Formula & Space group & System & Theory & Remark & Result \\
\hline
wurtzite zinc monoselenide & P63mc, No. 186 & Sn at the Zn position (SnZn), substitution level 1/18 & GGA-PBEsol & - & calculated energy of the lowest unoccupied state relative to the highest occupied state 0.509 eV \\
monoclinic Ag4SiSe4 & Cm, No. 8 & - & MACE-MPA-0 (machine-learned potential) & - & VRH shear modulus G 11.44 GPa; Young's modulus (Voigt–Reuss–Hill average) 31.14 GPa; Poisson's ratio (Voigt–Reuss–Hill average) 0.361; longitudinal acoustic velocity (polycrystalline average) 2.933 km/s; transverse wave speed c_T in a polycrystalline solid 1.367 km/s; Debye temperature Θ_D from the average sound velocity 160.3 K \\
rhombohedral GeAs2Te4 & R-3m, No. 166 & Sc at the Te position (ScTe) (3-fold site), substitution level 1/16 & HSE & doubtful: it includes the strain energy of another functional's geometry & substitution energy -1.9 eV \\
MgY2In9 & P4/mmm & neutral Y-on-In antisite (site 1 of 4), 24-atom cell & HSE & - & DOS within ~0.4 eV of E_F 0.422 states/eV per atom \\
Rh2Zn4GeSi & P-6m2 & neutral Ge interstitial, 32-atom cell & r²SCAN & - & largest displacement of a host atom 1.312 Å \\
rhombohedral Y-Zn-Al compound Y4Zn3Al (10-10) surface & R-3m, No. 166 & thickness t = 5.8 Å & r2SCAN+D3(BJ) & - & DOS within ~0.2 eV of E_F 0.852 states/eV per atom \\
HfZr2TaN4 & P3m1 & neutral N vacancy (next to 3 Hf and 3 Zr), 32-atom cell & MS-B86bl & - & DOS within ~0.4 eV of E_F 0.324 states/eV per atom \\
CeIr2Sn2 & P4/nmm & (100) surface, 8.8 Å film & GGA-PBEsol & - & average nearest-neighbour interatomic distance 2.698 Å; separation of the film's two opposite outermost atomic planes 7.609 Å; minimum nearest-neighbour distance 2.638 Å \\
tetragonal strontium telluride SrTe3 (1 0 0) surface & P-421m, No. 113 & thickness t = 7.8 Å & HISS & - & calculated minimum vertical band gap 2.011 eV \\
monoclinic NbOBrI2 & C2, No. 5 & Sn at the Nb position (SnNb), 16.7% Sn doping & r2SCAN+D3(BJ) & doubtful & total spin magnetic moment of the cell 0.247 Bohr magnetons; maximum local spin moment 0.035 Bohr magnetons \\
orthorhombic Ti-Mo-Rh compound Ti3MoRh (0 0 1) surface & Cmcm, No. 63 & thickness t = 8.8 Å & r2SCAN+SOC & doubtful: it includes the strain energy of another functional's geometry & specific surface energy 2.2 J/m2 \\
tetragonal silver cadmium gallium telluride AgCd2GaTe4 & I-42m, No. 121 & - & r²SCAN & - & cell length a 6.467 Å; c-axis length 12.60 Å \\
monoclinic TiPt3SSe7 & Cm, No. 8 & neutral Pt monovacancy (VPt) (site 1 of 3), periodic cell with 24 atoms & HSE06+D3(BJ) & - & calculated energy of the lowest unoccupied state relative to the highest occupied state 0.037 eV \\
hexagonal Nb-V-Ni compound NbVNi6 & P-6m2, No. 187 & - & HSEsol & - & cell volume per atom 11 Å3/atom \\
hexagonal Ba-Ir-Ga compound BaIrGa2 & P63/mmc, No. 194 & neutral Ba monovacancy (VBa), vs. pure elements, 32 atoms/cell & optB88-vdW & doubtful: it includes the strain energy of another functional's geometry & E_f 2.6 eV \\
orthorhombic molybdenum diarsenide & Cmc21, No. 36 & neutral Mo monovacancy (VMo), supercell of 36 atoms, under arsenic-rich conditions & GGA-PBEsol & - & E_f 1.2 eV \\
trigonal rubidium potassium niobium oxide Rb2KNb3O9 & P3m1, No. 156 & - & SevenNet-0+D3(BJ) (machine-learned potential) & - & B_0 113 GPa \\
trigonal niobium titanium carbide NbTi2C3 (10-10) surface & P-3m1, No. 164 & thickness t = 8.0 Å & r²SCAN & - & calculated bandgap energy 0.0 eV \\
orthorhombic Cd3HgSe3S & Amm2, No. 38 & - & HSE & - & reciprocal of the direction-averaged inverse hole effective mass 0.229 m_0; E_mix (ref. Cd3HgS4 and Cd3HgSe4, both Amm2) 9.472 meV per atom \\
orthorhombic calcium tin selenide Ca3SnSe4 & Cmmm, No. 65 & - & HSE & - & calculated widest DOS gap near the Fermi level E_F 2.444 eV; calculated energy of the lowest unoccupied state relative to the highest occupied state 2.444 eV \\
trigonal cobalt platinum telluride Co2PtTe6 (11-20) surface & P-31m, No. 162 & thickness t = 6.7 Å & GGA-PBEsol & - & specific surface energy 0.8 J/m2 \\
SrPd2In & Pmmn & - & PET-OMat-S (machine-learned potential) & - & cell volume per atom 25 Å3/atom \\
SrV3O8 & C2/m & (100) surface, 4.3 Å film & r2SCAN+SOC & - & electron affinity χ 5.6 eV \\
trigonal TaMoSiC3 & P3m1, No. 156 & Ge at the C position (GeC) (next to 3 Mo and 1 Ta), substitution level 1/12 & PET-OMat-S (machine-learned potential) & - & substitution energy 0.9 eV \\